We ran DFT-r2SCAN on Be substituting for Al at the Al-core 60° perfect dislocation in aluminium arsenide (AlAs) in F-43m (Burgers vector 1/2⟨110⟩, line along ⟨110⟩, glide plane (111), core structure: glide set, with a 5/7 ring and a single period, one defect per 16.1 Å of line) and found that its nearest-neighbor distance of Be in bulk, q = -1 is 2.31 Å and its Löwdin partial charge of Be in the bulk for the -1 charge state is 1.38 e.